DFT results

When Ca2LiSiN3 (P21/c, no. 14) is calculated with DFT (r2SCAN), the C11 is 84.8 GPa, the C12 is 46.8 GPa, the C13 is 70.1 GPa, the C22 is 150 GPa, the C23 is 71.5 GPa and the C33 is 199 GPa.
We ran r2SCAN+rVV10 on BiCa2Ba2SbO (I4mm, no. 107) and found that its C11 is 83.8 GPa, its C12 is 34.2 GPa, its C13 is 20.7 GPa, its C33 is 76.9 GPa, its C44 is 20.6 GPa and its C66 is 54.7 GPa.
We ran r2SCAN+rVV10 on La3SiN (Pnma, no. 62) and found that its C44 is 25.9 GPa, its C55 is 25.0 GPa and its C66 is 28.9 GPa.
We ran r2SCAN+U on CrYGeO5 (Pbam, no. 55) and found that its C44 is 72.8 GPa, its C55 is 105 GPa and its C66 is 108 GPa.
When AlAuV2 (P4/mmm, no. 123) is calculated with DFT (r2SCAN), the C11 is 165 GPa, the C12 is 160 GPa, the C13 is 93.8 GPa, the C33 is 282 GPa, the C44 is 111 GPa and the C66 is 106 GPa.
When Tutton salt Tl2Ni(SO4)2·6H2O is calculated with r2SCAN+U, the C46 is 0.5 GPa.
We ran DFT (r2SCAN) on SnPtNd (Pnma, no. 62) and found that its C44 is 56.8 GPa, its C55 is 43.8 GPa and its C66 is 42.9 GPa.
When Ta2VSb (Ama2) is calculated with DFT (r2SCAN), the C11 is 360 GPa, the C12 is 106 GPa, the C13 is 103 GPa, the C22 is 313 GPa, the C23 is 167 GPa and the C33 is 309 GPa.
When V2NbS (Cmcm, no. 63) is calculated with DFT (r2SCAN), the C11 is 329 GPa, the C12 is 154 GPa, the C13 is 161 GPa, the C22 is 334 GPa, the C23 is 155 GPa and the C33 is 321 GPa.
When Y6GeC2Se3 (C2/m, no. 12) is calculated with DFT (r2SCAN), the C11 is 177 GPa, the C12 is 33.9 GPa, the C13 is 48.1 GPa, the C22 is 162 GPa, the C23 is 67.8 GPa and the C33 is 158 GPa.
When Y3LaO6 (C2, no. 5) is calculated with DFT (r2SCAN), the C46 is -1.0 GPa.
We ran DFT (r2SCAN) on MnNb6As2 (P-62m, no. 189) and found that its C11 is 308 GPa, its C12 is 144 GPa, its C13 is 120 GPa, its C33 is 260 GPa and its C44 is 87.5 GPa.
When La2Rh4Ge3As (P-4m2) is calculated with DFT (r2SCAN), the C11 is 213 GPa, the C12 is 94.6 GPa, the C13 is 112 GPa, the C33 is 198 GPa, the C44 is 61.0 GPa and the C66 is 44.9 GPa.
We ran DFT (r2SCAN) on Ni9Mg2Ca (R-3m, no. 166) and found that its C11 is 227 GPa, its C12 is 92.1 GPa, its C13 is 82.9 GPa, its C33 is 265 GPa, its C44 is 63.7 GPa and its C14 is 11.1 GPa.
When MnHP2O7 (P21/c) is calculated with r2SCAN+U, the C46 is -0.3 GPa.
When Pd2TaIn (P4/mmm) is calculated with DFT (r2SCAN), the C11 is 228 GPa, the C12 is 133 GPa, the C13 is 143 GPa, the C33 is 213 GPa, the C44 is 81.2 GPa and the C66 is 44.3 GPa.
We ran r2SCAN+rVV10 on CaMg5(CO3)(PO4)3(OH) (P-1) and found that its C44 is 55.6 GPa, its C55 is 63.2 GPa, its C66 is 56.9 GPa, its C14 is -13.5 GPa, its C15 is -3.1 GPa and its C16 is 10.9 GPa.
We ran r2SCAN+rVV10 on C22H18O8Zn (C2, no. 5) and found that its C46 is -1.0 GPa.
We ran DFT (r2SCAN) on ScNiRhPt (Pmmm) and found that its C44 is 127 GPa, its C55 is 112 GPa and its C66 is 108 GPa.
When C20H20N6NiO10 (P-1) is calculated with r2SCAN+rVV10, the C24 is -4.6 GPa, the C25 is 3.3 GPa, the C26 is -2.8 GPa, the C34 is -4.8 GPa, the C35 is 9.9 GPa and the C36 is -4.2 GPa.
When MnCuO3 (P-1, no. 2) is calculated with r2SCAN+U, the C44 is 56.7 GPa, the C55 is 82.6 GPa, the C66 is 98.0 GPa, the C14 is 8.1 GPa, the C15 is -8.3 GPa and the C16 is 26.2 GPa.
When FeYBa2O5 (P21/c, no. 14) is calculated with r2SCAN+U, the C11 is 123 GPa, the C12 is 47.1 GPa, the C13 is 58.0 GPa, the C22 is 172 GPa, the C23 is 57.2 GPa and the C33 is 145 GPa.
We ran DFT (r2SCAN) on GaIr2Mg2 (Immm, no. 71) and found that its C44 is 34.0 GPa, its C55 is 51.5 GPa and its C66 is 72.3 GPa.
We ran DFT (r2SCAN) on In5Au2Sr (Immm, no. 71) and found that its C11 is 87.1 GPa, its C12 is 40.3 GPa, its C13 is 34.8 GPa, its C22 is 116 GPa, its C23 is 46.7 GPa and its C33 is 94.8 GPa.
We ran DFT (r2SCAN) on Ni2NdGe2 (I4/mmm, no. 139) and found that its C11 is 219 GPa, its C12 is 63.5 GPa, its C13 is 90.7 GPa, its C33 is 176 GPa, its C44 is 55.8 GPa and its C66 is 44.0 GPa.
When BaCa3Ni2 (C2/m) is calculated with r2SCAN+rVV10, the C46 is -3.7 GPa.
We ran DFT (r2SCAN) on SnPdSc2 (P21/m, no. 11) and found that its C46 is 2.4 GPa.
We ran DFT (r2SCAN) on SrNbF7 (P21/m) and found that its C11 is 84.9 GPa, its C12 is 39.5 GPa, its C13 is 34.2 GPa, its C22 is 106 GPa, its C23 is 44.3 GPa and its C33 is 105 GPa.
When Au5Ta (P-62m, no. 189) is calculated with DFT (r2SCAN), the C11 is 276 GPa, the C12 is 157 GPa, the C13 is 127 GPa, the C33 is 257 GPa and the C44 is 30.7 GPa.
We ran DFT (r2SCAN) on CuCo2Ti (P4/mmm, no. 123) and found that its C11 is 300 GPa, its C12 is 118 GPa, its C13 is 154 GPa, its C33 is 240 GPa, its C44 is 146 GPa and its C66 is 134 GPa.
When Au5Cu2Pd5 (C2/m, no. 12) is calculated with DFT (r2SCAN), the C44 is 72.1 GPa, the C55 is 58.8 GPa, the C66 is 61.8 GPa, the C15 is 3.1 GPa, the C25 is -2.5 GPa and the C35 is 5.6 GPa.
When Pt4Ni4Co5 (I4/m, no. 87) is calculated with DFT (r2SCAN), the C16 is -28.8 GPa.